Formula	Symmetry	Case	Theory	Remark	Result	observed
ordered In0.5Ga0.5S0.375Se0.625	P3m1	neutral Va_Se (site 1 of 5), 48-site supercell, all Δμ = 0 relative to the elemental phases	HSE06+D3(BJ)	doubtful: it includes the strain energy of another functional's geometry	formation enthalpy 2.22 eV	-
SrMg2Ag4	-	(100) surface slab, ≈11-Å-thick layer with the outermost Ag substituted by Pd, indices in the ordered crystal's lattice basis	PBEsol	doubtful	density of states within about 0.2 eV of the Fermi energy 0.367 states/eV per atom	-
Au3Al2(100) surface	Pnma	slab thickness = 6.0 Å	BLYP	doubtful: it includes the strain energy of another functional's geometry	γ_surf 0.62 J m⁻²	-
NbWPd2Si2(010) surface	P2_1/m	slab thickness = 3.7 Å	r2SCAN+SOC	-	density of states within about 0.2 eV of the Fermi energy 0.604 states/eV per atom	-
TiCu2Al	Fm-3m	Nb substituting for Ti, 1 in 8	LDA	-	density of states within about 0.4 eV of the Fermi energy 0.485 states/eV per atom	-
Hf5Zn3	P4/mmm	(110) surface, 11.3 Å film	WC	doubtful: it includes the strain energy of another functional's geometry	γ_surf 2.22 J m⁻²	-
ordered In0.4Al0.6P0.6Sb0.4(11-20) surface	R3m	slab thickness = 8.3 Å	LDA	-	E_vac − E_VBM 5.18 eV	-
Pd2Si(100) surface	P4/nmm	slab thickness = 7.4 Å	PBEsol	-	calculated Eg 0.00 eV	bulk Pd2Si (P-62m): band gap 0 eV (a metal, no gap)
hexagonal YH3O3	P63/m	Ba substituting for Y, 1 in 4	r2SCAN	-	unit-cell parameter a 6.399 Å; c 3.674 Å; average bond length at the dopant site (15 nearest neighbors) 2.796 Å; volume change per atom 8.491 %	-
Cs2PdH4(100) surface	P4_2/mnm	slab thickness = 15.3 Å	HSE06	-	E_vac − E_VBM 4.88 eV	-
ordered Cd0.6Zn0.4S(100) surface	Imm2	slab thickness = 4.0 Å	r2SCAN	-	E_vac − E_VBM 6.23 eV	-
SnGeO4	Cmmm	-	MS0	-	calculated largest energy gap near the Fermi level 1.671 eV; calculated occupied-unoccupied gap 1.671 eV	-
YCuSe2	P2/m	-	WC	-	directionally averaged hole effective mass (harmonic mean) 0.339 m₀	-
ordered Hg0.6Zn0.4Se0.4Te0.6	Cm	neutral Va_Te (site 3 of 3), 30-site supercell, all Δμ = 0 relative to the elemental phases	vdW-DF-cx	doubtful: it includes the strain energy of another functional's geometry	formation enthalpy 1.75 eV	-
C14 Laves phase ZrRe2	-	-	PET-MAD-S 1.6 (machine-learned potential)	-	volume 17.5 A^3/atom	-
HfTa2Te6	C2/m	sheet, 1 layer	rVV10	-	calculated Eg 0.00 eV	-